LaRhPdSi₂ (lanthanum rhodium palladium silicide) [I4̄m2, no. 119]; DFT (r2SCAN); volume 17.8 Å³ per atom
Ti5Ge2Sb [I4/mcm]; DFT (r2SCAN); states at Fermi level with spin-orbit coupling 0.93 per eV per atom